According to rVV10, gallium substituting for sulfur (Ga_S) (site 2 of 3) in HfS3 (P21/m, monoclinic) (substituted fraction x = 1/24) has a substitution energy of 0.91 eV.

According to DFT (r2SCAN), a (110) film of Sc3GaO (about 13 Å thick (on the ordered crystal's own axes), with Y for the outermost Sc) has a work function of 2.81 eV.

At the DFT (r2SCAN) level, NbWIrO9 (P3, trigonal) shows a density of states within about 0.4 eV of the Fermi level of 0.326 states/eV per atom.

At the optPBE-vdW level, ScAu2Zn (Fm-3m) shows a density of states within about 0.2 eV of the Fermi level of 0.513 states/eV per atom and a mean Fermi velocity of 7.047 10⁵ m/s.

At the DFT (r2SCAN) level, a neutral platinum-on-arsenic antisite defect (Pt_As) (site 3 of 3) in La2MnPt3As4 (P-4m2, tetragonal) (simulation box of 30 atoms) (remark: not the ground state) shows a density of states within about 0.4 eV of the Fermi level of 0.376 states/eV per atom, a spin polarisation near the Fermi level of -6.77 %, a net spin moment of the cell of 12.51 μB and a largest spin moment on one atom of 4.055 μB.

According to vdW-DF2, magnesium substituting for calcium (Mg_Ca) (site 3 of 3) in Ca5Ga2N4 (P21/c, monoclinic) (substituted fraction x = 1/20) (remark: doubtful: it includes the strain energy of another functional's geometry) has a substitution energy of 0.81 eV.

At the PET-OMat-S+D3(BJ) (machine-learned potential) level, ordered Sb2Se0.5Te2.5 (P2/m, monoclinic) shows a shear modulus (Hill average) of 15.45 GPa, a Young's modulus (Hill average) of 39.24 GPa and a Poisson's ratio (Hill average) of 0.270.

At the r2SCAN-L level, molybdenum substituting for titanium (Mo_Ti) in TiV5Pd2 (P-4m2, tetragonal) (substituted fraction x = 1/4) (remark: doubtful: it includes the strain energy of another functional's geometry) shows a substitution energy of 0.68 eV.

According to DFT (r2SCAN), the (100) Rh8Sn surface (I4/mmm, tetragonal) (thickness t = 8.1 Å) has a surface energy of 2.36 J/m².

At the rVV10 level, HgPF6Br (P1, triclinic) (remark: without LO-TO splitting) shows a highest zone-center phonon frequency of 782 cm⁻¹.

According to HSE06+D3(BJ), NbMoS3Se (Pm, monoclinic) has a density of states within about 0.2 eV of the Fermi level of 0.352 states/eV per atom.

At the BEEF-vdW level, SrPdP (P213) shows a density of states within about 0.4 eV of the Fermi level of 0.398 states/eV per atom.

According to DFT (r2SCAN), the (110) surface of TaN (I41md) (17.4 Å film) has a theoretical smallest direct gap of 0.747 eV.

According to EAM (force field), the (100) Pt2AuAg8 surface (C2/m, monoclinic) (thickness t = 21.0 Å) has a surface energy of 1.98 J/m².

According to PET-MAD-S 1.6 (machine-learned potential), the (110) WPt2Cu surface (P4/mmm, tetragonal) (thickness t = 3.9 Å) has a surface energy of 2.49 J/m².

According to hybrid DFT (HSE06), GdTlS2 (R-3m) has a theoretical widest gap near the Fermi level of 1.875 eV, a theoretical gap between filled and empty levels of 1.875 eV and a largest spin moment on one atom of 7.014 μB.

At the r2SCAN+D3(BJ) level, Cl substituting for S (site 2 of 3) in WVS3Se (Imm2) (1 in 12) shows a lattice constant a of 3.198 Å, a lattice constant b of 24.93 Å, a lattice constant c of 5.536 Å, a mean distance from the doped site to its 3 nearest neighbours of 2.432 Å and a change in volume per atom of -0.046 %.

At the r2SCAN+rVV10 level, Mn2FePtPd8 (Cm, monoclinic) shows a density of states within about 0.4 eV of the Fermi level of 0.676 states/eV per atom, a spin polarisation near the Fermi level of -23.04 % and a largest spin moment on one atom of 4.221 μB.

According to r2SCAN+SOC, Ca2Ag (P-62m, hexagonal) (remark: doubtful) has a density of states within about 0.2 eV of the Fermi level of 0.628 states/eV per atom.

According to DFT (r2SCAN), Ti4Nb2CN5 (C2/m, monoclinic) has a lattice constant a of 10.13 Å, a lattice constant b of 3.039 Å and a lattice constant c of 8.632 Å.

At the DFT-PBEsol level, Pt8Ag3PdGe4 (Cm, monoclinic) shows a density of states within about 0.4 eV of the Fermi level of 0.375 states/eV per atom and an energy of mixing from Pt2PdGe and Pt2AgGe in the C2/m structure of 3.298 meV/atom.

At the DFT (LDA) level, the (100) ordered Cd0.8Zn0.2Te surface (I-4, tetragonal) (thickness t = 15.2 Å) shows an electron affinity of 4.46 eV.

According to SCAN, TaCuAl2 (P4/mmm, tetragonal) has a density of states within about 0.4 eV of the Fermi level of 0.263 states/eV per atom.

According to DFT (LDA), the (001) TiV2Si6 surface (C222, orthorhombic) (thickness t = 12.8 Å) has a work function of 4.44 eV.

At the PET-OMat-S (machine-learned potential) level, Mn substituting for Mo (site 3 of 3) in Mo3Rh5 (Amm2) (1 in 12) shows a substitution energy of 0.24 eV.

At the vdW-DF-cx level, La4RuCu2Au (Pmm2) shows a density of states within about 0.4 eV of the Fermi level of 0.821 states/eV per atom.

At the DFT (r2SCAN) level, magnesium substituting for scandium (Mg_Sc) in LaLuSc2O6 (Imm2, orthorhombic) (substituted fraction x = 1/6) shows a lattice constant a of 5.641 Å, a lattice constant b of 8.080 Å, a lattice constant c of 5.566 Å, a mean distance from the doped site to its 6 nearest neighbours of 2.091 Å and a change in volume per atom of -0.716 %.

At the hybrid DFT (HSE06) level, Hf4Cu11Ni (Cm, monoclinic) (remark: doubtful: it includes the strain energy of another functional's geometry) shows an energy of mixing from HfNi3 and HfCu3 in the Pmmn structure of -2.059 meV/atom.

At the r2SCAN+SOC level, the neutral strontium self-interstitial (Sr_i) in Sr3ScIn12 (P4/mmm, tetragonal) (simulation box of 32 atoms) shows a density of states within about 0.4 eV of the Fermi level of 0.480 states/eV per atom.

At the TASK level, hafnium substituting for magnesium (Hf_Mg) in orthorhombic MgSiN2 (substituted fraction x = 1/8) shows a net spin moment of the cell of 2 μB and a largest spin moment on one atom of 1.173 μB.

According to sX-LDA, sulfur substituting for tellurium (S_Te) (site 2 of 2) in BaAg2Te2 (Pnma, orthorhombic) (substituted fraction x = 1/16) has a theoretical widest gap near the Fermi level of 1.218 eV and a theoretical gap between filled and empty levels of 1.218 eV.

According to LDA (VWN), arsenic substituting for silicon (As_Si) in Ir2Si (Fm-3m, cubic) (substituted fraction x = 1/8) has a density of states within about 0.4 eV of the Fermi level of 0.765 states/eV per atom.